DFT results

| formula | space group | case | theory | volume [Å³ per atom] |
|---|---|---|---|---|
| tetragonal Sr₃MgAg₂ | P4/mmm | - | PET-MAD-S 1.6 (machine-learned potential) | 32 |
| In4P3N | R3m | - | r²SCAN | 23 |
| monoclinic LiSe₈ | C2 | - | GGA-PBEsol | 26 |
| La2AuAg3 | Pmm2 | at 3 GPa | r²SCAN | 23 |